Simulation summary

We ran HSE06 ΔSCF on r2SCAN geometries on an In atom (with a share of the trapped electrons; neighbours O at 2.12, 2.17, 2.26 and 2.37 Å; nearest metal In at 2.77 Å; 2.68 Å from the defect) at interstitial H (charge -1; as a hydroxyl; nearest metals Ga at 2.3 Å, Ga at 2.5 Å, In at 2.7 Å, Ga at 2.9 Å and In at 3.1 Å) in amorphous indium gallium oxide with an atomic In:Ga ratio of 1:2 (remark: not checked against measurements; a learned potential made the glass; metals trap two of the electrons, and in HSE06 such forms are almost never as stable as charge +1; without the cell's charged background, about 0.2 eV higher per unit of positive charge) and found that its core-level In 3d binding-energy shift (relative to its element's mean in the defect-free film) is -0.11 eV.

We ran HSE06-D3(BJ)//r2SCAN+rVV10 on the reaction O-H* + SiMe3(OMe) → O-SiMe3* + MeOH (SiMe3(OMe) = methoxytrimethylsilane) on amorphous Al2O3 with 7.2 OH/nm² (1.11 nm² of surface per supercell) (remark: r2SCAN+rVV10 missed its lab check on barriers; crowded by its periodic images; one patch of a glass that a learned potential made; the slab has a lower form) and found that its activation barrier (from the adsorbed state) is 1.30 eV and its transition-state energy (relative to the separated reactants) is 0.13 eV.

We ran optB88-vdW//r2SCAN+rVV10 on the reaction HfCl4 → HfCl3* + Cl* on dried amorphous SiO2 surface exposing strained Si sites (free OH density 1.4 nm⁻²) (1.45 nm² of surface per supercell) (remark: r2SCAN+rVV10 missed its lab check on barriers; one patch of a glass that a learned potential made; other bonds change too; the slab has a lower form) and found that its activation barrier (from the adsorbed state) is 1.07 eV, its transition-state energy (relative to the separated reactants) is -0.18 eV and its largest barrier from a minimum on the path itself is 1.38 eV.

We ran r2SCAN+rVV10 on Lu/Ta co-substituted Pca2₁ Hf0.5Zr0.5O2 (Lu on 12.5% of cation sites, Ta on 12.5% of cation sites) (stress-free, one Hf12Zr12Lu4Ta4O64 SQS, homogeneous ferroelectric reversal, oxygen shifting across the cation planes via the Pbcm phase) (remark: not checked against measurements) and found that its switching barrier is 143.0 meV per formula unit, its energy of the reversed state relative to the start, with the dopants left in place is -0.3 meV per formula unit and its spontaneous polarization (half the charge switched along c) is 67.2 μC/cm².

When Ca on Si's site in zinc-blende GeSi in F-43m (ordered model, neutral, Ca relaxed off the site, 1e20 defects/cm³) is calculated with PBEsol (partly with r2SCAN force constants) + T-matrix and Boltzmann transport (remark: the same calculation in r2SCAN missed its lab check; rough, as its electronic state depends on the k-points; the real, disordered material conducts heat much less well; rough, as an atom is too loosely held to be harmonic; rough, as it relaxed to another structure than r2SCAN's; that move may be an artifact of one k-point; rough, as its distortion may be an artifact of one k-point; sensitive to a small gap between the defect's levels), the mean phonon-defect scattering rate from the mass change alone (0.5 THz) is 0.00033 ns⁻¹, the mean phonon-defect scattering rate from the mass change alone (1 THz) is 0.0058 ns⁻¹, the mean phonon-defect scattering rate from the mass change alone (1.5 THz) is 0.037 ns⁻¹, the mean phonon-defect scattering rate from the mass change alone (2 THz) is 0.22 ns⁻¹, the mean phonon-defect scattering rate from the mass change alone (3 THz) is 1.9 ns⁻¹ and the mean phonon-defect scattering rate from the mass change alone (4 THz) is 1.2 ns⁻¹.

When O-deficient orthorhombic Pca2_1 Hf0.25Zr0.75O2 with uncompensated vacancies on 6.25% of the O sites (0 GPa, Zr24Hf8O60 quasirandom supercell, single configuration) is calculated with r2SCAN+rVV10, the mean Bader charge of Hf is 2.71 e, the mean Bader charge of Zr is 2.49 e and the mean Bader charge of O is -1.36 e.

We ran r2SCAN+rVV10 on one N2 molecule in phosphosilicate glass (PSG) with P:Si = 1:8 (Si32P4O74 model) (at the transition state in one cell's bottleneck window, ringed by 8 silicon, 2 phosphorus and 10 oxygen atoms, centered 2.22 Å from the nearest atom of the unperturbed matrix, closest approach 2.73 Å between nitrogen and oxygen) (remark: the glass is a bond-switching model) and found that its Bader charge of the molecule is -0.02 e, its bond length in the molecule is 1.112 Å, its largest displacement of an atom of the glass is 1.03 Å and its strain energy of the glass is 0.61 eV.

We ran scalar-relativistic PBE0 on a pair of neutral P and Ni atoms in vacuum (lowest-lying state found, classical elastic scattering, repulsive part of the interaction, vs. relative kinetic energy) (remark: not checked against measurements) and found that its momentum-transfer cross section (at 100 eV) is 2.81 Å², its momentum-transfer cross section (at 300 eV) is 1.74 Å², its momentum-transfer cross section (at 1000 eV) is 0.893 Å² and its momentum-transfer cross section (at 3000 eV) is 0.417 Å².

When gaseous Sb(SH)2 (name: bis(sulfanyl)antimony) is calculated with B2GP-PLYP-D3(BJ)//ωB97X-D3(BJ) (remark: not checked against measurements), the vertical ionization energy is 7.33 eV, the adiabatic ionization energy is 7.24 eV, the vertical electron affinity is 1.16 eV, the adiabatic electron affinity is 1.79 eV and the anion vertical detachment energy is 1.94 eV.

We ran PBE0-D3(BJ)//ωB97X-D3(BJ) on the dimer-to-monomer reaction (TaCl5)2 → TaCl5 + TaCl5 in the vapor phase (remark: not checked against measurements) and found that its bond dissociation energy at 0 K is 0.71 eV.

When the reaction N-H* + N-SiCl3* → (N)2SiCl2* + HCl (later ligand exchange; following N-H* + SiCl4 → N-SiCl3* + HCl; the grafted Si is bonded to one NH of the surface) on β-Si3N4(0001) surface with 6.0 NH2/nm² and 6.0 NH/nm² (slab model with a 1.50 nm² lateral cell) is calculated with transition-state theory on ωB97M-V//r2SCAN+rVV10 (remark: r2SCAN+rVV10 missed its lab check on barriers), the log10 of the rate constant of crossing the barrier in s⁻¹ (100 °C) is -15.2, the log10 of the rate constant of crossing the barrier in s⁻¹ (200 °C) is -9.5, the log10 of the rate constant of crossing the barrier in s⁻¹ (300 °C) is -5.8 and the log10 of the rate constant of crossing the barrier in s⁻¹ (400 °C) is -3.2.

We ran r2SCAN+rVV10//rev-vdW-DF2 on SiH3Cl adsorbed on Si-terminated tetragonal MoSi2(112) (remark: the same calculation in rev-vdW-DF2 missed its lab check) and found that its adsorption energy (negative if bound) is -0.35 eV and its formation energy (against SiH4(g), HCl(g) and H2(g)) is -1.14 eV.

We ran optB88-vdW//rev-vdW-DF2 on MoCp(CO)2(NO) adsorbed on Mo(110) precovered with 11.4 H per nm² (slab area 1.75 × 10⁻¹⁴ cm² per cell) (remark: the same calculation in rev-vdW-DF2 missed its lab check on clean surfaces; an adsorbed state may be short-lived; it may split as it lands) and found that its change in adsorption energy from the clean surface (positive if weaker) is 0.84 eV.

When the band of the Ge-H stretch of GeH bonded to three Ge (one mode per cell) at the reacting site before the step O-H* + Hf(NMe2)4 → O-Hf(NMe2)3* + HNMe2 on Ge(100)-(2×1) surface made up of H–Ge–Ge–OH dimers with all OH groups on one side of the row (computational cell 1.3 nm² in area) is calculated with rev-vdW-DF2 (remark: not checked against measurements), the infrared intensity (per cell, field normal to the surface) is 19 km/mol.

When gadolinium–gallium co-doped tetragonal ZrO2 (P42/nmc), on 3.12% and 3.12% of cation sites respectively, with 1.56% of O sites vacant as compensation (0 GPa, Zr30GdGaO63 quasirandom supercell, single configuration) is calculated with HSE (remark: the same calculation in r2SCAN+rVV10 missed its lab check), the mean static permittivity (at fixed strain) is 45.6, the lowest principal static permittivity (at fixed strain) is 19.8, the middle principal static permittivity (at fixed strain) is 56.1 and the highest principal static permittivity (at fixed strain) is 60.9.

When the non-close-packed step running along [1-100] on the (0001) surface of hexagonal Co in P6_3/mmc, no. 194 (vicinal (11-28), 4.9 Å terraces, step height 1 ML, no reconstruction, avg. of 2 alternating steps, avg. over Co sites with CN = 6 for r_cut = 2.92 Å) is calculated with GGA-PBEsol, the outward displacement from the bulk site (normal to the vicinal surface) is -0.13 Å, the mean change in its bond lengths from the bulk is -2.8 %, the centre of its occupied d states (relative to the Fermi level) is -2.05 eV and the atomic magnetic moment is 1.89 μB.

When wz-GaN:Zn,Ti with 8.33% Zn and 8.33% Ti as percentages of all cation sites ((0001)-oriented film at +2% biaxial strain, single Ga40Zn4Ti4N48 special quasirandom structure, monodomain) is calculated with r2SCAN+rVV10 (remark: this method missed its lab check), the piezoelectric constant d33,f of a clamped film (along its normal) is 3.95 pm/V.

When Sc4BCl6 in Pbam (r2SCAN structure, axes c < a < b) is calculated with HSE, the ballistic conductance per area (across the (111) plane) is 0.207 ×10¹⁵ S/m².

When monoclinic ZrO2 of space group P21/c doped with La (3.12% of cation sites) and Y (3.12% of cation sites), compensated by vacancies on 1.56% of O sites (0 GPa, Zr30LaYO63 quasirandom supercell, single configuration) is calculated with r²SCAN (remark: not checked against measurements), the shortest edge of the pseudocubic cell is 5.175 Å, the middle edge of the pseudocubic cell is 5.249 Å and the longest edge of the pseudocubic cell is 5.348 Å.

When the etch step *PtCl2 + *Cl → PtCl3(g) (the Pt is an adatom, and takes Cl from the terrace) on Pt(111) + 3.7 Cl nm⁻² (terrace) (periodic surface cell, 1.07 nm² in area) is calculated with transition-state theory on RPBE//r2SCAN+rVV10 (remark: not checked against measurements; its electronic state is in doubt; the products lie above the transition state), the log10 of the rate constant of crossing the barrier in s⁻¹ (25 °C) is 5.6, the log10 of the rate constant of crossing the barrier in s⁻¹ (250 °C) is 8.5 and the log10 of the rate constant of crossing the barrier in s⁻¹ (600 °C) is 10.1.

We ran RPBE//rev-vdW-DF2 on the decomposition of SiBrI* into SiI* and Br* over Si/Ti-terminated TiSi2(131) in the C54 phase (lattice constants ordered a < b < c) (remark: a bond is so stretched that an adsorbate may be little more than its pieces; the barrier may be far too high, as the path may not begin at the reactant's lowest pose; the saddle is mainly another motion than the bond's breaking) and found that its activation barrier from the adsorbed reactant is 0.72 eV.

We ran PBE0-D3(BJ) on the gas-phase reaction CrO2I2 → CrO2I + I and found that its Cr-I distance to the leaving ligand in the reactant is 2.460 Å, its total Wiberg-Mayer bond order to the leaving ligand is 0.94, its relaxed force constant of the bond that breaks is 188 N/m, its Bader charge on the leaving ligand in the reactant is -0.26 e and its electronic dissociation energy to unrelaxed fragments is 217 kJ/mol.

We ran scalar-relativistic LDA on a pair of neutral S and Pt atoms in vacuum (lowest electronic state found, relative to the separated-atom limit) (remark: not checked against measurements) and found that its interaction energy (0.3 Å apart) is 7300.3 eV, its interaction energy (0.35 Å apart) is 4896.0 eV, its interaction energy (0.4 Å apart) is 3392.8 eV, its interaction energy (0.45 Å apart) is 2397.2 eV, its interaction energy (0.5 Å apart) is 1727.6 eV and its interaction energy (0.6 Å apart) is 955.9 eV.

We ran r²SCAN on an O atom (bonded to 3 In at 2.09 to 2.23 Å) in amorphous In2O3 (a-In2O3) (non-defective cell, melt-quench realization 1) (remark: such values missed their lab check; a learned potential made the glass) and found that its quadrupole coupling C_Q of ¹⁷O is 2.26 MHz and its field-gradient asymmetry η is 0.78.